Simulation summary

According to r2SCAN meta-GGA, an O atom (bonded to 2 In and 1 Ga; to 2 In, 1 Ga and 1 Zn without the defect; 2.64 Å from the defect) at an O vacancy holding one H (charge -1; as H on metal; the missing O was bonded to 1 In, 1 Ga and 1 Zn; nearest metals Zn at 1.6 Å, In at 2.0 Å, Ga at 2.5 Å, Zn at 3.1 Å and Zn at 3.5 Å) in amorphous InGaZnO4 (cooled at 270 K/ps) (remark: such values missed their lab check; a learned potential made the glass; it may ionize in a larger cell; metals trap two of the electrons, and in HSE06 such forms are almost never as stable as charge +1; includes a lasting rearrangement of the glass) has a ¹⁷O quadrupolar coupling constant C_Q of -2.69 MHz and an asymmetry parameter η of the electric field gradient tensor of 0.80.